{"formula": "hexagonal InSc4N3", "sg": "#194", "xc": "DFT (r2SCAN)", "volume [Å³ per atom]": 14.2}